First-principles data

Ta4AlGe (space group I422) was studied in WC, where its calculated band-gap energy equals 0.00 eV.